Formula, Space group, Theory, ΔHf [eV per atom]
ZrPtSi, "F-43m, cubic", PET-MAD-S 1.6+D3(BJ) (machine-learned potential), -1.12